First-principles data

formula  symmetry  method  states at Fermi level with spin-orbit coupling [per eV per atom]
NaLiMgSn  F-43m, #216  r²SCAN  0.008
La4SnPSe2  P2/m  r²SCAN+rVV10  0.32